Relaxed structures from a DFT study of the etch step (*N)2SiF2 + HF(g) → (*N)SiF3 + *NH (HF breaking the Si-N back bond; once the site has reacted with 1 HF) on β-Si3N4(10-10) with 4.5 NH2 and 4.5 NH per nm²

They can include metastable forms, forms that only their symmetry keeps from distorting, and reference structures, such as a clean host or a free molecule. Many lattices were held, and may come from another functional. Learned potentials proposed many of the starting structures, and made any amorphous part.

A slab (3 F, 30 H, 53 N and 36 Si atoms), relaxed in r2SCAN+rVV10 with the first 48 atoms held:
122
Lattice="11.5584 0 0 -1.5723 11.451 0 0 0 25" pbc="T T F"
H 10.96 0.42 6
H 8.77 2.33 6
H 6.58 4.23 6
H 4.39 6.14 6
H 2.2 8.05 6
H 0.01 9.96 6
H 4.84 0.96 7.16
H 2.65 2.87 7.16
H 0.46 4.78 7.16
H 9.83 6.69 7.16
H 7.64 8.6 7.16
H 5.45 10.5 7.16
Si 10.87 0.32 7.48
Si 8.68 2.23 7.48
Si 6.49 4.13 7.48
Si 4.31 6.04 7.48
Si 2.12 7.95 7.48
Si -0.07 9.86 7.48
N 5.23 0.48 7.96
N 9.25 0.66 7.98
N 3.04 2.39 7.96
N 7.06 2.57 7.98
N 0.86 4.29 7.96
N 4.87 4.48 7.98
N 10.23 6.2 7.96
N 2.68 6.39 7.98
N 8.04 8.11 7.96
N 0.49 8.3 7.98
N 5.85 10.02 7.96
N 9.86 10.21 7.98
N 0.35 1.51 8.18
N 9.72 3.42 8.18
N 7.54 5.33 8.18
N 5.35 7.24 8.18
N 3.16 9.15 8.18
N 0.97 11.05 8.18
Si 2 1.19 8.63
Si -0.19 3.1 8.63
Si 9.18 5 8.63
Si 6.99 6.91 8.63
Si 4.8 8.82 8.63
Si 2.61 10.73 8.63
Si 6.14 1.52 9
Si 3.95 3.42 9
Si 1.76 5.33 9
Si -0.43 7.24 9
Si 8.94 9.15 9
Si 6.75 11.06 9
N 7.263 0.605 9.945
N 5.07 2.51 9.942
N 2.881 4.412 9.947
N 0.688 6.303 9.934
N 10.044 8.224 9.933
N 7.872 10.141 9.944
N 2.094 1.277 10.365
N -0.094 3.181 10.366
N 9.28 5.101 10.364
N 7.079 7.005 10.363
N 4.9 8.931 10.372
N 2.731 10.848 10.37
Si 3.247 0.411 11.312
Si 1.038 2.276 11.333
Si 10.405 4.179 11.323
Si 8.215 6.091 11.317
Si 6.037 8.011 11.329
Si 3.881 9.947 11.32
H 0.836 8.69 11.545
Si 7.437 0.782 11.664
Si 5.221 2.695 11.659
Si 3.014 4.579 11.67
Si 0.812 6.438 11.656
Si 10.158 8.359 11.654
Si 8.018 10.303 11.667
N 0.243 8.017 12.031
N 9.062 0.438 12.127
N 6.854 2.352 12.114
N 4.653 4.26 12.136
N 2.46 6.169 12.132
N 9.666 9.953 12.13
N 4.206 1.457 12.285
N 1.987 3.348 12.284
N -0.216 5.242 12.291
N 9.143 7.154 12.305
N 6.965 9.099 12.272
N 0.181 1.241 12.435
N 9.526 3.169 12.415
N 7.325 5.084 12.407
N 5.123 7.01 12.413
N 4.783 11.043 12.358
N 2.994 8.988 12.486
N 0.841 10.864 12.485
H 5.643 0.151 12.844
Si 10.104 1.606 12.926
Si 7.898 3.508 12.883
Si 5.697 5.43 12.881
Si 3.484 7.354 12.885
Si -0.84 11.105 12.881
H 3.831 1.622 13.211
H 1.688 3.433 13.248
H 8.725 7.351 13.204
H -0.484 5.298 13.264
H 6.709 9.144 13.256
Si 1.857 9.855 13.451
H 5.194 10.296 13.677
F 2.641 10.831 14.448
F 1.095 8.929 14.492
F 5.408 9.784 14.507
N 10.083 1.516 14.629
N 7.812 3.227 14.571
N 5.62 5.176 14.585
N 3.358 7.109 14.585
N -1.02 10.872 14.579
H -1.174 9.923 14.889
H 10.616 0.728 14.987
H 6.918 3.455 14.992
H 4.734 5.501 14.969
H 2.42 7.026 14.954
H 9.165 1.567 15.053
H 8.57 3.597 15.131
H 6.364 5.634 15.1
H 3.873 7.786 15.142
H -0.357 11.32 15.2

A slab (3 F, 30 H, 53 N and 36 Si atoms), relaxed in r2SCAN+rVV10 with the first 48 atoms held:
122
Lattice="11.5584 0 0 -1.5723 11.451 0 0 0 25" pbc="T T F"
H 10.96 0.42 6
H 8.77 2.33 6
H 6.58 4.23 6
H 4.39 6.14 6
H 2.2 8.05 6
H 0.01 9.96 6
H 4.84 0.96 7.16
H 2.65 2.87 7.16
H 0.46 4.78 7.16
H 9.83 6.69 7.16
H 7.64 8.6 7.16
H 5.45 10.5 7.16
Si 10.87 0.32 7.48
Si 8.68 2.23 7.48
Si 6.49 4.13 7.48
Si 4.31 6.04 7.48
Si 2.12 7.95 7.48
Si -0.07 9.86 7.48
N 5.23 0.48 7.96
N 9.25 0.66 7.98
N 3.04 2.39 7.96
N 7.06 2.57 7.98
N 0.86 4.29 7.96
N 4.87 4.48 7.98
N 10.23 6.2 7.96
N 2.68 6.39 7.98
N 8.04 8.11 7.96
N 0.49 8.3 7.98
N 5.85 10.02 7.96
N 9.86 10.21 7.98
N 0.35 1.51 8.18
N 9.72 3.42 8.18
N 7.54 5.33 8.18
N 5.35 7.24 8.18
N 3.16 9.15 8.18
N 0.97 11.05 8.18
Si 2 1.19 8.63
Si -0.19 3.1 8.63
Si 9.18 5 8.63
Si 6.99 6.91 8.63
Si 4.8 8.82 8.63
Si 2.61 10.73 8.63
Si 6.14 1.52 9
Si 3.95 3.42 9
Si 1.76 5.33 9
Si -0.43 7.24 9
Si 8.94 9.15 9
Si 6.75 11.06 9
N 7.254 0.605 9.943
N 5.08 2.522 9.938
N 2.871 4.405 9.945
N 0.69 6.324 9.945
N 10.051 8.234 9.941
N 7.86 10.136 9.936
N 2.111 1.244 10.377
N -0.069 3.193 10.36
N 9.297 5.086 10.368
N 7.105 7 10.365
N 4.922 8.907 10.355
N 2.699 10.802 10.376
Si 1.059 2.282 11.309
Si 10.43 4.186 11.323
Si 8.23 6.092 11.318
Si 6.034 7.991 11.326
Si 3.89 9.928 11.309
Si 3.284 0.401 11.363
Si 7.985 10.285 11.645
Si 7.398 0.768 11.662
Si 5.239 2.691 11.654
Si 3.02 4.554 11.667
Si 0.827 6.461 11.673
Si 10.183 8.351 11.663
N 9.038 0.419 12.105
N 6.873 2.354 12.144
N 4.663 4.253 12.124
N 2.47 6.136 12.122
H 0.913 8.754 12.089
N 9.647 9.955 12.093
N 0.228 8.001 12.169
N 4.216 1.497 12.276
N 1.969 3.348 12.302
N -0.222 5.26 12.313
N 9.145 7.159 12.312
N 6.972 9.07 12.279
N 4.788 11.027 12.258
N 0.116 1.267 12.357
N 9.553 3.175 12.44
N 7.354 5.074 12.411
N 5.165 6.963 12.422
N 3.133 8.89 12.443
N 0.809 11.041 12.646
Si -0.896 11.159 12.725
Si 10.062 1.587 12.865
Si 7.916 3.511 12.885
Si 5.72 5.396 12.879
Si 3.52 7.292 12.866
H 9.549 6.683 13.111
H 4.428 1.207 13.221
H 2.231 2.964 13.203
H 0.124 4.811 13.153
H 7.135 8.764 13.228
H 2.815 9.395 13.262
H 4.72 10.895 13.258
F 2.779 11.012 14.34
Si 1.123 11.019 14.383
N -0.831 10.995 14.513
N 9.999 1.344 14.588
N 7.864 3.3 14.603
N 5.61 5.139 14.584
N 3.291 7.072 14.567
H 9.666 0.411 14.818
H 2.322 6.964 14.845
H 4.706 5.442 14.944
H -1.193 10.132 14.903
H 0.307 0.34 14.989
H 9.296 1.971 14.985
H 6.925 3.395 14.98
H 8.451 3.968 15.096
H 6.326 5.619 15.119
F 2.669 0.966 15.186
H 3.714 7.763 15.176
F 1.114 9.61 15.177

A slab (3 F, 30 H, 53 N and 36 Si atoms), relaxed in r2SCAN+rVV10 with the first 48 atoms held:
122
Lattice="11.5584 0 0 -1.5723 11.451 0 0 0 25" pbc="T T F"
H 10.96 0.42 6
H 8.77 2.33 6
H 6.58 4.23 6
H 4.39 6.14 6
H 2.2 8.05 6
H 0.01 9.96 6
H 4.84 0.96 7.16
H 2.65 2.87 7.16
H 0.46 4.78 7.16
H 9.83 6.69 7.16
H 7.64 8.6 7.16
H 5.45 10.5 7.16
Si 10.87 0.32 7.48
Si 8.68 2.23 7.48
Si 6.49 4.13 7.48
Si 4.31 6.04 7.48
Si 2.12 7.95 7.48
Si -0.07 9.86 7.48
N 5.23 0.48 7.96
N 9.25 0.66 7.98
N 3.04 2.39 7.96
N 7.06 2.57 7.98
N 0.86 4.29 7.96
N 4.87 4.48 7.98
N 10.23 6.2 7.96
N 2.68 6.39 7.98
N 8.04 8.11 7.96
N 0.49 8.3 7.98
N 5.85 10.02 7.96
N 9.86 10.21 7.98
N 0.35 1.51 8.18
N 9.72 3.42 8.18
N 7.54 5.33 8.18
N 5.35 7.24 8.18
N 3.16 9.15 8.18
N 0.97 11.05 8.18
Si 2 1.19 8.63
Si -0.19 3.1 8.63
Si 9.18 5 8.63
Si 6.99 6.91 8.63
Si 4.8 8.82 8.63
Si 2.61 10.73 8.63
Si 6.14 1.52 9
Si 3.95 3.42 9
Si 1.76 5.33 9
Si -0.43 7.24 9
Si 8.94 9.15 9
Si 6.75 11.06 9
N 7.258 0.604 9.943
N 5.069 2.51 9.946
N 2.877 4.413 9.948
N 0.687 6.314 9.93
N 10.041 8.231 9.937
N 7.87 10.144 9.949
N 2.108 1.259 10.362
N -0.068 3.185 10.363
N 9.3 5.097 10.366
N 7.099 7.002 10.369
N 4.908 8.905 10.366
N 2.735 10.825 10.363
Si 3.281 0.413 11.312
Si 1.069 2.285 11.321
Si 10.432 4.19 11.319
Si 8.236 6.096 11.323
Si 6.052 8.011 11.334
Si 3.904 9.948 11.314
Si 0.82 6.45 11.648
H 0.842 8.715 11.567
Si 7.417 0.782 11.66
Si 5.224 2.688 11.668
Si 3.023 4.573 11.672
Si 10.17 8.371 11.658
Si 8.027 10.309 11.669
N 0.254 8.027 12.038
N 9.055 0.441 12.129
N 6.869 2.365 12.113
N 4.666 4.268 12.136
N 2.47 6.174 12.108
N 9.686 9.975 12.134
N 4.182 1.49 12.278
N 1.971 3.372 12.299
N -0.218 5.268 12.314
N 9.152 7.17 12.299
N 6.99 9.094 12.276
N 4.81 11.03 12.268
N 0.194 1.243 12.399
N 9.561 3.167 12.413
N 7.358 5.086 12.425
N 5.152 7.012 12.442
N 3.042 8.981 12.507
N 0.881 10.853 12.493
Si 10.12 1.584 12.864
Si 7.924 3.502 12.875
Si 5.719 5.421 12.887
Si 3.497 7.337 12.877
Si -0.796 11.127 12.859
H 0.141 4.811 13.143
H 2.126 3.038 13.249
H 9.36 6.831 13.228
H 4.017 1.446 13.278
H 6.993 8.925 13.273
H 4.713 10.945 13.27
Si 1.925 9.876 13.452
F 2.756 10.815 14.448
F 1.121 8.994 14.509
N 10.067 1.309 14.572
N 7.839 3.2 14.573
N 5.637 5.139 14.588
N 3.309 7.038 14.567
N -0.805 11.096 14.613
H 1.6 0.919 14.899
H 2.357 6.907 14.882
H 9.142 1.498 14.951
F 2.089 1.795 14.962
H 6.92 3.414 14.952
H 4.722 5.365 14.97
H -0.428 10.259 15.043
H 9.82 11.294 14.976
H 10.737 1.871 15.091
H 8.532 3.694 15.125
H 6.334 5.641 15.128
H 3.782 7.659 15.212

A slab (3 F, 30 H, 53 N and 36 Si atoms), relaxed in r2SCAN+rVV10 with the first 48 atoms held:
122
Lattice="11.5584 0 0 -1.5723 11.451 0 0 0 25" pbc="T T F"
H 10.96 0.42 6
H 8.77 2.33 6
H 6.58 4.23 6
H 4.39 6.14 6
H 2.2 8.05 6
H 0.01 9.96 6
H 4.84 0.96 7.16
H 2.65 2.87 7.16
H 0.46 4.78 7.16
H 9.83 6.69 7.16
H 7.64 8.6 7.16
H 5.45 10.5 7.16
Si 10.87 0.32 7.48
Si 8.68 2.23 7.48
Si 6.49 4.13 7.48
Si 4.31 6.04 7.48
Si 2.12 7.95 7.48
Si -0.07 9.86 7.48
N 5.23 0.48 7.96
N 9.25 0.66 7.98
N 3.04 2.39 7.96
N 7.06 2.57 7.98
N 0.86 4.29 7.96
N 4.87 4.48 7.98
N 10.23 6.2 7.96
N 2.68 6.39 7.98
N 8.04 8.11 7.96
N 0.49 8.3 7.98
N 5.85 10.02 7.96
N 9.86 10.21 7.98
N 0.35 1.51 8.18
N 9.72 3.42 8.18
N 7.54 5.33 8.18
N 5.35 7.24 8.18
N 3.16 9.15 8.18
N 0.97 11.05 8.18
Si 2 1.19 8.63
Si -0.19 3.1 8.63
Si 9.18 5 8.63
Si 6.99 6.91 8.63
Si 4.8 8.82 8.63
Si 2.61 10.73 8.63
Si 6.14 1.52 9
Si 3.95 3.42 9
Si 1.76 5.33 9
Si -0.43 7.24 9
Si 8.94 9.15 9
Si 6.75 11.06 9
N 7.257 0.606 9.942
N 5.067 2.514 9.942
N 2.877 4.414 9.94
N 0.684 6.308 9.932
N 10.038 8.229 9.937
N 7.869 10.145 9.95
N 2.127 1.269 10.371
N -0.079 3.165 10.363
N 9.295 5.084 10.364
N 7.097 6.992 10.367
N 4.913 8.896 10.367
N 2.752 10.829 10.369
Si 3.267 0.39 11.315
Si 1.05 2.263 11.33
Si 10.415 4.163 11.319
Si 8.224 6.075 11.32
Si 6.048 7.995 11.333
Si 3.897 9.923 11.316
H 0.815 8.693 11.569
Si 7.43 0.775 11.659
Si 5.218 2.692 11.659
Si 3.009 4.569 11.661
Si 0.806 6.431 11.653
Si 10.151 8.353 11.661
Si 8.021 10.303 11.675
N 0.232 8.002 12.043
N 9.055 0.432 12.138
N 6.848 2.345 12.112
N 4.648 4.255 12.123
N 2.456 6.159 12.116
N 9.667 9.948 12.148
N 1.98 3.351 12.272
N -0.236 5.246 12.31
N 9.124 7.155 12.311
N 6.966 9.091 12.289
N 4.789 11.029 12.286
N 0.193 1.216 12.411
N 4.211 1.445 12.353
N 9.536 3.144 12.399
N 7.34 5.06 12.407
N 5.143 6.989 12.429
N 3.029 8.956 12.494
N 0.868 10.82 12.469
H 4.869 0.827 12.845
Si 10.122 1.588 12.919
Si 7.91 3.483 12.878
Si 5.708 5.4 12.881
Si 3.493 7.319 12.878
Si -0.813 11.095 12.887
H 0.054 4.834 13.188
H 9.434 6.74 13.18
H 7.193 8.742 13.212
H 5.041 10.664 13.196
H 2.057 3.107 13.256
Si 1.888 9.83 13.45
H 3.407 1.748 13.68
F 2.724 10.763 14.443
F 2.873 1.889 14.506
F 1.117 8.912 14.491
N 10.123 1.51 14.619
N 7.836 3.187 14.564
N 5.63 5.11 14.575
N 3.329 7.026 14.568
N -0.942 10.925 14.594
H 2.381 6.939 14.91
H 10.7 0.763 14.996
H 6.938 3.408 14.983
H 4.713 5.307 14.968
H -0.994 9.987 14.964
H 1.302 0.018 15.128
H 9.219 1.568 15.068
H 8.588 3.574 15.121
H 6.327 5.6 15.125
H 3.849 7.623 15.199

A slab (3 F, 30 H, 53 N and 36 Si atoms), relaxed in r2SCAN+rVV10 with the first 48 atoms held:
122
Lattice="11.5584 0 0 -1.5723 11.451 0 0 0 25" pbc="T T F"
H 10.96 0.42 6
H 8.77 2.33 6
H 6.58 4.23 6
H 4.39 6.14 6
H 2.2 8.05 6
H 0.01 9.96 6
H 4.84 0.96 7.16
H 2.65 2.87 7.16
H 0.46 4.78 7.16
H 9.83 6.69 7.16
H 7.64 8.6 7.16
H 5.45 10.5 7.16
Si 10.87 0.32 7.48
Si 8.68 2.23 7.48
Si 6.49 4.13 7.48
Si 4.31 6.04 7.48
Si 2.12 7.95 7.48
Si -0.07 9.86 7.48
N 5.23 0.48 7.96
N 9.25 0.66 7.98
N 3.04 2.39 7.96
N 7.06 2.57 7.98
N 0.86 4.29 7.96
N 4.87 4.48 7.98
N 10.23 6.2 7.96
N 2.68 6.39 7.98
N 8.04 8.11 7.96
N 0.49 8.3 7.98
N 5.85 10.02 7.96
N 9.86 10.21 7.98
N 0.35 1.51 8.18
N 9.72 3.42 8.18
N 7.54 5.33 8.18
N 5.35 7.24 8.18
N 3.16 9.15 8.18
N 0.97 11.05 8.18
Si 2 1.19 8.63
Si -0.19 3.1 8.63
Si 9.18 5 8.63
Si 6.99 6.91 8.63
Si 4.8 8.82 8.63
Si 2.61 10.73 8.63
Si 6.14 1.52 9
Si 3.95 3.42 9
Si 1.76 5.33 9
Si -0.43 7.24 9
Si 8.94 9.15 9
Si 6.75 11.06 9
N 7.253 0.605 9.939
N 5.069 2.516 9.942
N 2.879 4.416 9.939
N 0.685 6.308 9.929
N 10.037 8.229 9.939
N 7.866 10.143 9.947
N 2.132 1.267 10.372
N -0.073 3.172 10.361
N 9.299 5.084 10.366
N 7.099 6.988 10.368
N 4.914 8.895 10.368
N 2.748 10.824 10.372
Si 3.267 0.386 11.325
Si 1.058 2.268 11.325
Si 10.427 4.171 11.322
Si 8.234 6.081 11.322
Si 6.053 7.995 11.334
Si 3.896 9.919 11.318
H 0.827 8.706 11.547
Si 0.814 6.445 11.649
Si 7.421 0.775 11.652
Si 5.221 2.695 11.658
Si 3.015 4.577 11.659
Si 10.16 8.37 11.665
Si 8.023 10.302 11.669
N 0.245 8.019 12.027
N 9.046 0.435 12.117
N 6.855 2.35 12.109
N 4.656 4.26 12.119
N 2.464 6.167 12.11
N 9.667 9.968 12.145
N 1.989 3.355 12.269
N -0.224 5.257 12.305
N 9.133 7.168 12.302
N 6.966 9.097 12.288
N 4.786 11.033 12.284
N 0.197 1.225 12.4
N 4.215 1.448 12.357
N 9.556 3.147 12.415
N 7.357 5.066 12.421
N 5.156 6.989 12.435
N 3.038 8.955 12.498
N 0.874 10.823 12.49
H 4.872 0.827 12.845
Si 10.125 1.561 12.877
Si 7.921 3.482 12.877
Si 5.718 5.4 12.883
Si 3.504 7.319 12.882
Si -0.802 11.096 12.911
H 2.083 3.103 13.25
H 0.059 4.863 13.192
H 9.343 6.836 13.233
H 7.176 8.769 13.221
H 5.032 10.673 13.198
Si 1.884 9.808 13.465
H 3.43 1.766 13.681
F 2.907 1.931 14.514
F 1.18 8.831 14.488
F 2.712 10.755 14.455
N 10.051 1.247 14.564
N 7.836 3.163 14.568
N 5.635 5.095 14.576
N 3.361 7.006 14.571
N -0.803 10.83 14.594
H 2.413 6.997 14.927
H 9.166 1.508 14.987
H 6.915 3.359 14.953
H 4.714 5.282 14.962
H 10.821 1.601 15.118
H 8.529 3.646 15.129
H 6.322 5.59 15.134
H 9.854 10.831 15.051
H -0.15 11.401 15.121
H 3.924 7.581 15.188

A slab (3 F, 30 H, 53 N and 36 Si atoms), relaxed in r2SCAN+rVV10 with the first 48 atoms held:
122
Lattice="11.5584 0 0 -1.5723 11.451 0 0 0 25" pbc="T T F"
H 10.96 0.42 6
H 8.77 2.33 6
H 6.58 4.23 6
H 4.39 6.14 6
H 2.2 8.05 6
H 0.01 9.96 6
H 4.84 0.96 7.16
H 2.65 2.87 7.16
H 0.46 4.78 7.16
H 9.83 6.69 7.16
H 7.64 8.6 7.16
H 5.45 10.5 7.16
Si 10.87 0.32 7.48
Si 8.68 2.23 7.48
Si 6.49 4.13 7.48
Si 4.31 6.04 7.48
Si 2.12 7.95 7.48
Si -0.07 9.86 7.48
N 5.23 0.48 7.96
N 9.25 0.66 7.98
N 3.04 2.39 7.96
N 7.06 2.57 7.98
N 0.86 4.29 7.96
N 4.87 4.48 7.98
N 10.23 6.2 7.96
N 2.68 6.39 7.98
N 8.04 8.11 7.96
N 0.49 8.3 7.98
N 5.85 10.02 7.96
N 9.86 10.21 7.98
N 0.35 1.51 8.18
N 9.72 3.42 8.18
N 7.54 5.33 8.18
N 5.35 7.24 8.18
N 3.16 9.15 8.18
N 0.97 11.05 8.18
Si 2 1.19 8.63
Si -0.19 3.1 8.63
Si 9.18 5 8.63
Si 6.99 6.91 8.63
Si 4.8 8.82 8.63
Si 2.61 10.73 8.63
Si 6.14 1.52 9
Si 3.95 3.42 9
Si 1.76 5.33 9
Si -0.43 7.24 9
Si 8.94 9.15 9
Si 6.75 11.06 9
N 7.259 0.61 9.944
N 5.066 2.512 9.943
N 2.878 4.417 9.944
N 0.688 6.314 9.93
N 10.04 8.227 9.934
N 7.866 10.141 9.948
N 2.117 1.26 10.368
N -0.067 3.174 10.369
N 9.303 5.091 10.365
N 7.105 7.002 10.367
N 4.904 8.894 10.366
N 2.741 10.82 10.368
Si 3.282 0.407 11.316
Si 1.062 2.268 11.333
Si 10.427 4.178 11.324
Si 8.235 6.088 11.32
Si 6.052 8.005 11.329
Si 3.906 9.943 11.317
H 0.823 8.695 11.485
Si 0.82 6.444 11.649
Si 7.427 0.778 11.667
Si 5.23 2.689 11.662
Si 3.026 4.577 11.663
Si 10.163 8.362 11.651
Si 8.021 10.31 11.669
N 0.259 8.033 12.021
N 9.066 0.442 12.138
N 6.865 2.36 12.115
N 4.663 4.265 12.13
N 2.468 6.171 12.113
N 9.676 9.959 12.118
N 4.192 1.484 12.281
N 1.974 3.372 12.291
N -0.22 5.264 12.313
N 9.15 7.161 12.303
N 6.976 9.096 12.278
N 4.814 11.02 12.288
N 0.207 1.231 12.436
N 9.553 3.159 12.41
N 7.353 5.077 12.411
N 5.151 7.003 12.431
N 3.038 8.97 12.506
N 0.87 10.854 12.496
Si 10.126 1.599 12.923
Si 7.923 3.498 12.878
Si 5.721 5.417 12.881
Si 3.505 7.328 12.882
Si -0.821 11.096 12.876
H 4.354 1.196 13.236
H 2.201 3.026 13.214
H 0.116 4.818 13.158
H 9.404 6.783 13.206
H 5.112 10.618 13.17
H 7.021 8.883 13.266
Si 1.86 9.808 13.422
F 1.116 8.909 14.5
F 2.671 10.772 14.476
N 10.117 1.52 14.628
N 7.845 3.223 14.571
N 5.641 5.145 14.585
N 3.35 7.042 14.575
N -1.007 10.847 14.573
H 2.406 6.952 14.927
H -1.158 9.894 14.873
H 10.641 0.73 14.994
H 6.953 3.476 14.984
H 4.739 5.427 14.962
H 4.119 10.204 15.047
H 9.205 1.601 15.059
H 8.603 3.618 15.115
H 6.36 5.636 15.108
H 3.875 7.666 15.179
F 4.933 9.763 15.217
H -0.35 11.293 15.202
